DFT results

CdMgSb4Sn2 in I-4 by PET-OMAD-S (machine-learned potential) => Voigt–Reuss–Hill shear modulus 20.09 GPa, VRH-averaged elastic modulus E 52.26 GPa, elastic constant C11 62.64 GPa, elastic constant C12 35.45 GPa, elastic constant C13 34.31 GPa, elastic constant C33 59.40 GPa
Cd2Hg2MgTe5 in C2/m, 4 GPa by OFR2 => electronic DOS in a window of about ±0.2 eV centered on the Fermi energy 0.416 states/eV per atom